We ran DFT (r2SCAN) on Ag2SiSe3 [P21/c] and found that its bulk modulus is 36 GPa.
We ran DFT (r2SCAN) on the (010) facet of PZT 40/60 (Pb<sub>5</sub>Zr<sub>2</sub>Ti<sub>3</sub>O<sub>15</sub>) [Cm] and found that its surface formation energy is 1.0 J/m².
When NiY<sub>3</sub>Si<sub>3</sub> [Imm2] is calculated with DFT (r2SCAN), the density is 4.77 g/cc, the energy relative to competing phases is 52 meV/atom, the crystal binding energy relative to isolated atoms is 5.28 eV atom⁻¹ and the N(E<sub>F</sub>) is 0.53 per eV per atom.
When chalcopyrite Ga<sub>2</sub>SbAs is calculated with DFT (r2SCAN), the theoretical smallest direct band-gap energy E<sub>g</sub>,dir is 0.60 eV. Experiment gives GaAs0.5Sb0.5 (alloy, F-43m) a band gap of 0.81 eV.
We ran r²SCAN+U on the (001) surface of Y16Mo15O48Se [P-1] and found that its surface formation energy is 1.5 J/m².
When Ta<sub>3</sub>Te<sub>4</sub>S<sub>2</sub> [C2/m] is calculated with r²SCAN+D4, the shear modulus of elasticity is 22 GPa and the tensile modulus is 54 GPa.
When ZnLi<sub>2</sub>SiTe<sub>4</sub> [I-42m] is calculated with HSE06+D3, the net magnetic moment μ is 0.0 Bohr magnetons per atom.
We ran the study of a defect in HSE06 (with r²SCAN's lattice and size correction) on tungsten on the zinc site (W<sub>Zn</sub>) in ZnMgSeS [P3m1] and found that its HSE06 donor charge transition level below the conduction band minimum is 0.68 eV, its defect acceptor charge transition level (CTL) relative to E<sub>V</sub> from the HSE06 hybrid functional is 2.57 eV and its deepest defect transition level measured from the nearer of the VBM and CBM (HSE06) is 1.36 eV.